Calculated properties

[HISS] C_i near the SiO2/4H-SiC interface, polar (0001) and (000-1) faces, 4.2 Å into 4H-SiC from interface 1 (Si-face (0001), SiO2/4H-SiC), 1 C + 2 Si bonds at q = +2, 1 C + 3 Si bonds at q = -2 (remark: one site in one model; a lower state of another sort isn't counted; the same calculation in HSE06 missed its lab check): +2/+1 trap level above the valence band edge of 4H-SiC = 0.87 eV, +1/0 trap level above the valence band edge of 4H-SiC = 1.69 eV